Calculated properties

bilayer of WSiGeN4 (N-Ge-N-W-N-Si-N from the bottom) on MoSi2N4 with its upper layer shifted 1/6 of the cell's long diagonal from AbBcBbA AcCbCcA stacking, sites lettered from the bottom, anions in capitals, strained to a common lattice, AbBcBbA BaAcAaB is at 1/3 by r²SCAN+rVV10 (remark: not checked against measurements) -> energy relative to AbBcBbA BaAcAaB stacking 55.05 meV per unit cell, distance from the top atomic plane of the lower layer to the bottom atomic plane of the upper layer 3.153 Å, dipole potential step (upper vacuum relative to lower vacuum) 561.3 mV
bilayer of WSiGeN4 (N-Ge-N-W-N-Si-N from the bottom) on WSi2N4 in AbBcBbA CbBaBbC stacking, sites lettered from the bottom, anions in capitals, strained to a common lattice by r²SCAN+rVV10 (remark: not checked against measurements) -> energy relative to AbBcBbA BaAcAaB stacking 39.63 meV per unit cell, distance from the top atomic plane of the lower layer to the bottom atomic plane of the upper layer 3.031 Å, dipole potential step (upper vacuum relative to lower vacuum) 531.8 mV, rigid-layer shear mode frequency 9.3 cm-1, layer-breathing mode (LBM) frequency for rigid layers 26.2 cm-1, interlayer electron transfer (bottom to top) 0.56 ×10¹² cm⁻²